Q: What does HSE06 (relaxed in HSE06) give for interstitial oxygen in amorphous indium gallium zinc oxide (In:Ga:Zn = 1:4:1) (site relaxing to a peroxide at q = 0, d(O–Ga) = 1.95, 2.09 Å on the first O and 1.92, 1.96 Å on the second, E<sub>F</sub> = E<sub>CBM</sub>, μ_O = ½E(O<sub>2</sub>)) (remark: a learned potential made the glass; not checked against measurements, and a related check on crystals missed; one site in one model)?
A: The formation energy at charge 0 is 1.36 eV, the formation energy at charge -1 is 0.02 eV and the formation energy at charge -2 is -1.66 eV.

Task: estimate the r2SCAN result for the ISF lying in the (111) plane of boron arsenide (BAs) in F-43m (2% in-plane biaxial tension (strain)) (remark: not checked against measurements).
Answer: planar fault energy 102 mJ/m²